First-principles data

ZrGeSi4N8 [Pm] by MACE-MPA-0+D3(BJ) (machine-learned potential) (remark: doubtful: the cell and its end members may not have kept one structure) => mixing enthalpy with respect to Pm GeSi2N4 and Pm ZrSi2N4 35.01 meV/atom